| Formula | Symmetry | Functional | Result |
|---|---|---|---|
| K6NbP4 | #186 | r2SCAN+rVV10 | nearest-neighbour Nb–P distance 2.38 angstrom; nearest-neighbour K–P distance 3.25 angstrom |
| NNa2O2P | #36 | r2SCAN | nearest-neighbour P–O distance 1.56 angstrom; nearest-neighbour P–N distance 1.62 angstrom; nearest-neighbour Na–O distance 2.30 angstrom |
| Ag2BaSb2 | #129 | r2SCAN+rVV10 | nearest-neighbour Ag–Sb distance 2.72 angstrom; nearest-neighbour Ba–Sb distance 3.63 angstrom |
| Cl4OOs | #14 | r2SCAN+rVV10 | nearest-neighbour Os–O distance 1.65 angstrom; nearest-neighbour Os–Cl distance 2.25 angstrom |
| Cl2H3K5 | #12 | r2SCAN+rVV10 | nearest-neighbour K–H distance 2.62 angstrom; nearest-neighbour K–Cl distance 3.15 angstrom |
| Y4IrSe2 | Cmcm | r2SCAN+rVV10 | nearest-neighbour Y–Ir distance 2.77 angstrom; nearest-neighbour Y–Se distance 2.82 angstrom |
| AtGaS | #14 | r2SCAN+rVV10 | nearest-neighbour Ga–S distance 2.32 angstrom; nearest-neighbour Ga–At distance 2.61 angstrom |
| La3Mg2Pd4 | #12 | r2SCAN | nearest-neighbour Mg–Pd distance 2.68 angstrom; nearest-neighbour La–Pd distance 2.99 angstrom |
| Ta2Nb5Mo | I4/mmm | r2SCAN | nearest-neighbour Nb–Mo distance 2.82 angstrom; dNN(Nb–Nb) 2.82 angstrom; nearest-neighbour Ta–Nb distance 2.86 angstrom |
| BrGa3I2 | #63 | r2SCAN+rVV10 | dNN(Ga–Ga) 2.44 angstrom; nearest-neighbour Ga–Br distance 2.58 angstrom; nearest-neighbour Ga–I distance 2.71 angstrom |
| Cs2MgPuBr6 | Fm-3m | r2SCAN+rVV10 | nearest-neighbour Mg–Br distance 2.65 angstrom; nearest-neighbour Pu–Br distance 2.94 angstrom; nearest-neighbour Cs–Br distance 3.96 angstrom |
| LiAgInF6 | P42nm | r2SCAN | nearest-neighbour Li–F distance 1.98 angstrom; nearest-neighbour In–F distance 2.05 angstrom; nearest-neighbour Ag–F distance 2.08 angstrom |
| Ti4MnGa3 | Pmm2 | r2SCAN | nearest-neighbour Mn–Ga distance 2.55 angstrom; dNN(Ga–Ga) 2.56 angstrom; nearest-neighbour Ti–Mn distance 2.60 angstrom; nearest-neighbour Ti–Ga distance 2.65 angstrom |
| ordered V3Sn0.75Ge0.25 | #47 | r2SCAN | dNN(V–V) 2.28 angstrom; nearest-neighbour V–Ge distance 2.62 angstrom; nearest-neighbour V–Sn distance 2.75 angstrom |
| Cs2Ca2P6O18·2H2O | P21/c | r2SCAN | nearest-neighbour H–O distance 0.97 angstrom; nearest-neighbour P–O distance 1.48 angstrom; nearest-neighbour Ca–O distance 2.26 angstrom; nearest-neighbour Cs–O distance 3.06 angstrom |
| Ge3SY5 | #193 | r2SCAN | nearest-neighbour Y–S distance 2.72 angstrom; nearest-neighbour Y–Ge distance 3.00 angstrom |
| FeNiRhV | #47 | r2SCAN | nearest-neighbour Fe–Ni distance 2.57 angstrom; nearest-neighbour V–Rh distance 2.57 angstrom |
| zinc sulfate (ZnSO4) | #31 | r2SCAN | nearest-neighbour S–O distance 1.46 angstrom; nearest-neighbour Zn–O distance 2.02 angstrom |
| CsInS4Y2 | #187 | r2SCAN+rVV10 | nearest-neighbour Y–S distance 2.75 angstrom; nearest-neighbour In–S distance 3.20 angstrom; nearest-neighbour Cs–S distance 3.44 angstrom |
| C32H28Ag2F2N2O4 | P-1 | r2SCAN+rVV10 | nearest-neighbour C–H distance 1.08 angstrom; nearest-neighbour C–O distance 1.26 angstrom; nearest-neighbour C–N distance 1.27 angstrom; nearest-neighbour C–F distance 1.35 angstrom; dNN(C–C) 1.38 angstrom; nearest-neighbour Ag–O distance 2.19 angstrom |
| AsGePd5 | #123 | r2SCAN | nearest-neighbour Pd–As distance 2.50 angstrom; nearest-neighbour Pd–Ge distance 2.77 angstrom; dNN(Pd–Pd) 2.77 angstrom |
| AlAm3NiS7 | #173 | r2SCAN | nearest-neighbour Al–S distance 2.24 angstrom; nearest-neighbour Ni–S distance 2.41 angstrom; nearest-neighbour Am–S distance 2.79 angstrom |
| BCu2H2LiO10P2 | #19 | r2SCAN+U | nearest-neighbour H–O distance 0.98 angstrom; nearest-neighbour B–O distance 1.46 angstrom; nearest-neighbour P–O distance 1.53 angstrom; nearest-neighbour Cu–O distance 1.91 angstrom; nearest-neighbour Li–O distance 1.91 angstrom |
| Cl2MgN2 | #12 | r2SCAN+rVV10 | dNN(N–N) 1.09 angstrom; nearest-neighbour Mg–Cl distance 2.50 angstrom |